Calculated properties

CaAs₂P (P1̄) / r²SCAN / mean Bader charge (Ca) 1.45 e / mean Bader charge (As) -0.57 e / mean Bader charge (P) -0.30 e
La-Co-Cu-Ga compound LaCoCuGa₂ (P4/nmm) / r²SCAN / mean Bader charge (La) 1.51 e / mean Bader charge (Co) -0.54 e / mean Bader charge (Cu) -0.44 e / mean Bader charge (Ga) -0.26 e
lanthanum indium selenide La₆InSe₅ (C2/m) / r2SCAN+rVV10 / mean Bader charge (La) 1.53 e / mean Bader charge (In) -1.77 e / mean Bader charge (Se) -1.49 e
Al₃Cu₂NiTi₂Sc (Amm2) / r²SCAN / mean Bader charge (Sc) 1.54 e / mean Bader charge (Ti) 1.33 e / mean Bader charge (Ni) -3.24 e / mean Bader charge (Cu) -2.29 e / mean Bader charge (Al) 1.20 e
NaHP2O6 (C2/c) / r²SCAN / mean Bader charge (Na) 0.91 e / mean Bader charge (H) 0.68 e / mean Bader charge (P) 3.87 e / mean Bader charge (O) -1.56 e
Zr₂O₉As₂ (Cmce) / r²SCAN / mean Bader charge (Zr) 2.77 e / mean Bader charge (As) 2.91 e / mean Bader charge (O) -1.26 e
thallium uranium bromide Tl₂UBr₆ (P1̄) / r2SCAN+rVV10 / mean Bader charge (Tl) 0.73 e / mean Bader charge (U) 2.20 e / mean Bader charge (Br) -0.61 e
BaSrMgGa (F-43m) / r²SCAN / mean Bader charge (Ba) 0.96 e / mean Bader charge (Sr) 1.22 e / mean Bader charge (Mg) -0.57 e / mean Bader charge (Ga) -1.61 e
cesium lead chloride CsPb₃Cl₇ (C2/m) / r2SCAN+rVV10 / mean Bader charge (Cs) 0.87 e / mean Bader charge (Pb) 1.34 e / mean Bader charge (Cl) -0.70 e
La-Ni-Ga compound La₃Ni₂Ga₄ (C2/m) / r²SCAN / mean Bader charge (La) 1.39 e / mean Bader charge (Ni) -0.79 e / mean Bader charge (Ga) -0.65 e
LiSnCl3 (R3c) / r2SCAN+rVV10 / mean Bader charge (Li) 0.91 e / mean Bader charge (Sn) 1.33 e / mean Bader charge (Cl) -0.75 e
CaLa2Pt (Cmcm) / r²SCAN / mean Bader charge (Ca) 1.16 e / mean Bader charge (La) 0.56 e / mean Bader charge (Pt) -2.28 e